Computed values

Crystal	Symmetry	Case	Method	Remark	Result
otherwise H-covered Ge(001)-2×1, with its top layer of Si	-	band of the Si-H stretch of SiH bonded to Cl and two Ge (one mode per cell) at the reacting site before the step Cl* + H* → HCl(g) (with both atoms from the first of two neighbouring top atoms that aren't dimerised (SiH-Cl and SiH-H); each site atom also has an outer H), 2.6 nm² cell	r2SCAN+rVV10	-	harmonic wavenumber 2145 cm-1; anharmonic wavenumber (Morse estimate) 2064 cm-1; harmonic wavenumber with D in place of H 1542 cm-1
gaseous WF3(OH)⁺	-	doublet, cation of: trifluoro(hydroxo)tungsten	ωB97X-D3(BJ)	-	zero-point energy 0.560 eV; lowest harmonic wavenumber 162 cm-1; highest harmonic wavenumber 3772 cm-1
monoclinic HfO₂	-	interstitial tantalum (Taᵢ), net spin 0 μB at charge +5 and 1 μB at charge +4	r²SCAN	the same atoms are lower as another defect; an unsure charge correction; such barriers missed their lab check, and real ones can be far lower	Marcus capture barrier (electron capture at charge +5) 1.37 eV
TiN	Fm-3m	in biaxial tension in (100), equal strains in the plane, free along its normal	PBEsol	past the first instability in r2SCAN	mean in-plane true stress (at 18% biaxial strain) 41.5 GPa; mean in-plane true stress (at 20% biaxial strain) 40.6 GPa
interstitial H near the GeO₂/Ge(001) interface	-	1.7 Å into the amorphous GeO2 from interface 1, bonded to 1 O at charge +1, bonded to 1 H at charge -1	r²SCAN	one site in one model; its rebonding leaves an atom further out short of a bond; the defect moves or rebonds away from this site; the H stays a proton, with its electrons on the stack's own atoms; its depth differs with its charge; the same calculation in HSE06 missed its lab check	effective correlation energy U (charge 0) -0.55 eV
CuAl2	I4/mcm	free-standing 0.99 nm thick (110) film, 9 atomic layers, both faces Al-terminated and cut 1.35 Å above the next Al layer, with 4.9 F atoms/nm² adsorbed in an ordered layer on the top face, 300 K, current along [001]	r²SCAN	not checked against measurements	ballistic conductance per width (Fermi level shifted by -0.2 eV) 7.07 G₀/nm; ballistic conductance per width (Fermi level shifted by -0.1 eV) 7.30 G₀/nm; ballistic conductance per width (Fermi level shifted by +0.1 eV) 6.51 G₀/nm; ballistic conductance per width (Fermi level shifted by +0.2 eV) 5.98 G₀/nm
α-cristobalite SiO2(101) with 4.9 single silanols per nm²	-	reaction O-HfCl2(OH)* + H2O → O-HfCl(OH)2* + HCl (co-reactant's ligand exchange; following O-H* + HfCl4 → O-HfCl3* + HCl and then O-HfCl3* + H2O → O-HfCl2(OH)* + HCl; the grafted Hf is bonded to one O and one OH of the surface), 1.63 nm² cell	r2SCAN+rVV10	-	length of the new Hf-O bond in the product 1.89 Å
amorphous oxide with a metal composition of In:Ga:Zn = 1:2:1	-	Ga atom (bonded to 4 O; 3.08 Å from the defect) at an O vacancy holding one H (charge -1; as H on metal; the missing O was bonded to 1 In and 2 Ga; nearest metals In at 1.6 Å, Ga at 1.7 Å, Ga at 2.0 Å, Zn at 3.4 Å and In at 3.8 Å)	LAK on r2SCAN geometries	such values missed their lab check; a learned potential made the glass; metals trap two of the electrons, and in HSE06 such forms are almost never as stable as charge +1	quadrupole coupling C_Q of ⁷¹Ga -18.6 MHz
Cu2O	Pn-3m	C on Cu's site	r²SCAN	-	Bader charge of the C atom (defect charge +1) 0.41 e
amorphous oxide with a metal composition of In:Ga:Zn = 5:1:3	-	mean spectrum of 32 random O atoms, defect-free, 1 eV broadening, energy scale calibrated to ZnO's measured peak	LAK with a full core hole on r2SCAN geometries	such values missed their lab check; a learned potential made the glass	onset of the O K-edge absorption (where the cross-section reaches 0.25 Mb) 531.63 eV; centroid of the O K-edge absorption (over 528 to 548 eV) 538.37 eV; peak energy of the O K-edge absorption (the only peak) 533.8 eV
gas-phase dissociative electron attachment e⁻ + MoCl4(OEt) → MoCl4⁻ + OEt	-	-	r2SCAN-D4//ωB97X-D3(BJ)	not checked against measurements; a structure keeps a stray imaginary mode	thermochemical threshold energy at 0 K -0.19 eV
binding of C₂O₄²⁻ to [Co(H₂O)₆]³⁺ in water to give [Co(C₂O₄)(H₂O)₄]⁺ and 2 H₂O	-	ligand, in any protonation state: oxalate	ωB97M-V/SMD//B3LYP-D4 with no outer waters	this method missed its lab check; the method's mean absolute error on like measurements is 8.1 log units	log10 of the binding constant at 25 °C 29.9; standard Gibbs energy of reaction at 25 °C -170.9 kJ/mol
HfZrO4	P-1	Gd on Zr's site, an ordered alloy	HSE06	-	distance from the Gd atom to its nearest neighbour, O (charge +1) 2.20 Å; displacement of the Gd atom from the lattice site (charge +1) 0.20 Å; distance from the Gd atom to its nearest neighbour, O (charge -1) 2.20 Å; displacement of the Gd atom from the lattice site (charge -1) 0.05 Å
amorphous InGaZnO4 with 6.9 OH per nm²	-	C atom (in C2H6Si; bonded to 3 H and Si; C-Si 1.88 Å) of the adsorbed product of the step O-H* + O-SiMe2(NMe2)* → (O)2SiMe2* + HNMe2 (earlier: SiMe2(NMe2)2 binds at O-H and loses NMe2 as HNMe2), coverage 0.86 per nm²	HSE06 ΔSCF on r2SCAN+rVV10 geometries	its lab check passed, but had no case like this; one small patch, and a learned potential made the glass; the surface is metastable, as it has a lower form; the product may have lower forms	core-level C 1s binding energy (from the vacuum level of the adsorbate-free surface, calibrated to one measured line) 288.83 eV
Si-Si bond cleavage in SiH₂F-SiH₃ (a cluster model of silicon) by OH⁻ in aqueous solution	-	3 further explicit waters, etchant at 1 mol/L, associative path	DLPNO-CCSD(T)/CBS//B3LYP-D4 plus ωB97M-V/SMD solvation	this method missed its lab check; rough, as its top isn't a saddle	Gibbs energy barrier at 25 °C (largest rise from the reactants or any minimum reached first) 39.1 kJ/mol; log10 of the Eyring rate per bond in s⁻¹ (25 °C, 1 mol/L of etchant) 5.9
interstitial H in amorphous In-Ga-Zn-O with an In:Ga:Zn atomic ratio of 3:1:1	-	168-atom sample no. 4, Fermi level at the conduction band minimum, against ½H2	r²SCAN	a learned potential made the glass; the activation energy is too high, to judge by measurements	lowest formation energy plus long-range migration barrier (charge +1) -0.24 eV